DFT results

Within DFT (PBEsol), Ge3Si (P-4m2, No. 115) (4 GPa) (remark: doubtful) is found to have a mean lattice thermal conductivity at 300 K of 42.34 W/(m K), a lattice thermal conductivity across the c axis at 300 K of 45.09 W/(m K), a lattice thermal conductivity along the c axis at 300 K of 36.83 W/(m K) and a mean lattice thermal conductivity at 300 K with a single isotope of each element of 47.66 W/(m K).
In2PN (P-4m2, No. 115) was studied in PET-OMat-S (machine-learned potential) (remark: metallic, and in good metals electrons carry most of the heat; the lattice part leaves out scattering by electrons, so may be too high), where its mean lattice thermal conductivity at 300 K equals 29.14 W/(m K), its lattice thermal conductivity across the c axis at 300 K equals 30.49 W/(m K), its lattice thermal conductivity along the c axis at 300 K equals 26.44 W/(m K) and its mean lattice thermal conductivity at 300 K with a single isotope of each element equals 29.23 W/(m K).
Within r2SCAN meta-GGA, MgTe (magnesium telluride) (Fm-3m, No. 225) (remark: doubtful: two programs disagree under PBEsol) is found to have a mean lattice thermal conductivity at 300 K of 5.102 W/(m K) and a mean lattice thermal conductivity at 300 K with a single isotope of each element of 5.189 W/(m K).
InGa2As3 (Cmc21) was studied in PET-MAD-S 1.6 (machine-learned potential), where its mean lattice thermal conductivity at 300 K equals 16.86 W/(m K) and its mean lattice thermal conductivity at 300 K with a single isotope of each element equals 16.98 W/(m K).
Within r2SCAN meta-GGA, VY2AsO8 (I-4m2, No. 119) is found to have a mean lattice thermal conductivity at 300 K of 9.596 W/(m K), a lattice thermal conductivity across the c axis at 300 K of 8.392 W/(m K), a lattice thermal conductivity along the c axis at 300 K of 12.00 W/(m K) and a mean lattice thermal conductivity at 300 K with a single isotope of each element of 9.606 W/(m K).
Within r2SCAN meta-GGA, ZnBeSe2 (Pmn21, No. 31) is found to have a mean lattice thermal conductivity at 300 K of 17.23 W/(m K) and a mean lattice thermal conductivity at 300 K with a single isotope of each element of 18.50 W/(m K).
Measurements on Cu2ZnSnSe4 (I-42m) find a thermal conductivity of 3.2 W/(m K) (stannite, 298 K). Within DFT (PBEsol), stannite CZTSe (remark: doubtful) is found to have a mean lattice thermal conductivity at 300 K of 7.567 W/(m K), a lattice thermal conductivity across the c axis at 300 K of 7.827 W/(m K), a lattice thermal conductivity along the c axis at 300 K of 7.045 W/(m K) and a mean lattice thermal conductivity at 300 K with a single isotope of each element of 7.678 W/(m K).
Zn3MgTe4 (Pmm2, No. 25) was studied in PET-OMat-S (machine-learned potential), where its mean lattice thermal conductivity at 300 K equals 10.88 W/(m K) and its mean lattice thermal conductivity at 300 K with a single isotope of each element equals 11.17 W/(m K).
BiCo2Zr2Sb (P-4m2, No. 115) (superlattice with a 2 + 2 repeat) was studied in r2SCAN meta-GGA, where its mean lattice thermal conductivity at 300 K equals 14.37 W/(m K), its lattice thermal conductivity across the c axis at 300 K equals 16.29 W/(m K), its lattice thermal conductivity along the c axis at 300 K equals 10.53 W/(m K) and its mean lattice thermal conductivity at 300 K with a single isotope of each element equals 14.72 W/(m K).
Within PET-OMat-S (machine-learned potential), antiperovskite Mg3NSb (4 GPa) is found to have a mean lattice thermal conductivity at 300 K of 8.626 W/(m K) and a mean lattice thermal conductivity at 300 K with a single isotope of each element of 8.880 W/(m K).
Within PET-MAD-S 1.6 (machine-learned potential), SnSi7 (P-4m2, No. 115) (+1.2% equibiaxial strain in (001)) is found to have a mean lattice thermal conductivity at 300 K of 44.35 W/(m K), a lattice thermal conductivity across the c axis at 300 K of 54.25 W/(m K), a lattice thermal conductivity along the c axis at 300 K of 24.54 W/(m K) and a mean lattice thermal conductivity at 300 K with a single isotope of each element of 48.66 W/(m K).
Experimentally, Bi2Se2Te (R-3m) has a thermal conductivity of 1.45 W/(m K) (total, n-type) and a thermal conductivity of 1.45 W/(m K) (n-type, conductivity 8.3e4 S/m). skippenite (Bi2Se2Te) (R-3m) (at 6 GPa) was studied in PET-MAD-S 1.6+D3(BJ) (machine-learned potential), where its mean lattice thermal conductivity at 300 K equals 4.194 W/(m K), its lattice thermal conductivity across the c axis at 300 K equals 4.245 W/(m K), its lattice thermal conductivity along the c axis at 300 K equals 4.093 W/(m K) and its mean lattice thermal conductivity at 300 K with a single isotope of each element equals 4.245 W/(m K).
MgCN2 (R-3m) was studied in PET-OMat-S (machine-learned potential), where its mean lattice thermal conductivity at 300 K equals 18.08 W/(m K) and its mean lattice thermal conductivity at 300 K with a single isotope of each element equals 18.53 W/(m K).
Within PET-OMAD-S+D3(BJ) (machine-learned potential), ZnCdSe2 (P3m1) (3 + 3 superlattice) is found to have a mean lattice thermal conductivity at 300 K of 3.012 W/(m K), a lattice thermal conductivity across the c axis at 300 K of 3.274 W/(m K), a lattice thermal conductivity along the c axis at 300 K of 2.490 W/(m K) and a mean lattice thermal conductivity at 300 K with a single isotope of each element of 3.069 W/(m K).
MgLiAs (F-43m, No. 216) was studied in r2SCAN meta-GGA, where its mean lattice thermal conductivity at 300 K equals 11.18 W/(m K) and its mean lattice thermal conductivity at 300 K with a single isotope of each element equals 11.46 W/(m K).
Within PET-OMAD-S (machine-learned potential), ZnMgO2 (P-4m2, No. 115) (4.5 GPa) is found to have a mean lattice thermal conductivity at 300 K of 40.27 W/(m K), a lattice thermal conductivity across the c axis at 300 K of 44.25 W/(m K), a lattice thermal conductivity along the c axis at 300 K of 32.31 W/(m K) and a mean lattice thermal conductivity at 300 K with a single isotope of each element of 44.06 W/(m K).